Ge3SnSi2N8 (No. 5) / DFT-PBEsol (remark: doubtful) / reciprocal of the direction-averaged inverse hole effective mass: 1.347 m_0
NbTaSc2O8 (No. 71) / DFT-PBEsol / reciprocal of the direction-averaged inverse hole effective mass: 2.090 m_0 / Hill-averaged shear modulus GH: 93.84 GPa / VRH-averaged elastic modulus E: 243.6 GPa / highest Γ-point phonon frequency of the simulation cell: 806.3 cm^-1 / VRH Poisson's ratio: 0.298 / speed of sound (longitudinal, polycrystalline): 7.521 km s⁻¹
VTaCdO6 (No. 8) / optB88-vdW (remark: doubtful) / reciprocal of the direction-averaged inverse hole effective mass: 1.389 m_0
GaAl3In2Sb2As4 (No. 5) / DFT-PBEsol / reciprocal of the direction-averaged inverse hole effective mass: 0.080 m_0 / energy of mixing ΔE_mix (reference states: InAl2SbAs2 and InGa2SbAs2, both in space group Imm2): 7.292 meV per atom
SnTiSrBaO6 (No. 47) / DFT-PBEsol / reciprocal of the direction-averaged inverse hole effective mass: 1.103 m_0
SnPbI6 (No. 146) / PBE+D3 / reciprocal of the direction-averaged inverse hole effective mass: 1.086 m_0 / Hill-averaged shear modulus GH: 5.16 GPa / VRH-averaged elastic modulus E: 13.44 GPa / C11: 19.25 GPa / C12: 7.55 GPa
HfGeO4 (No. 14) / DFT-PBEsol / reciprocal of the direction-averaged inverse hole effective mass: 1.804 m_0 / Hill-averaged shear modulus GH: 112.5 GPa / VRH-averaged elastic modulus E: 289.1 GPa / highest Γ-point phonon frequency of the simulation cell: 797.6 cm^-1 / VRH Poisson's ratio: 0.285 / speed of sound (longitudinal, polycrystalline): 6.820 km s⁻¹
Mg8Te3SSe4 (No. 166) / mBJ / reciprocal of the direction-averaged inverse hole effective mass: 0.400 m_0